{"compound": "chromium(III) phosphate", "space_group": "#63", "system": "temperature: 600", "method": "Boltzmann equation in PET-OMat, on a structure that the potential relaxed and DFT didn't", "MLIP-BTE ⟨κ_lat⟩ at 600 K [W m-1 K-1]": 12.03, "BTE-calculated κ_latt in the direction of easiest heat flow at 600 K (ML interatomic potential) [W m-1 K-1]": 14.34, "lattice contribution to the thermal conductivity at 600 K, minimized over direction (Boltzmann equation, ML interatomic potential) [W m-1 K-1]": 10.81, "ratio of maximum to minimum directional lattice thermal conductivity at 600 K from the Boltzmann transport equation with a machine learning interatomic potential": 1.33, "average lattice thermal conductivity without isotope scattering at 600 K from the Boltzmann transport equation with a machine-learned interatomic potential [W m-1 K-1]": 12.07, "avg. phonon linewidth/frequency (600 K, BTE, ML potential) [%]": 1.85}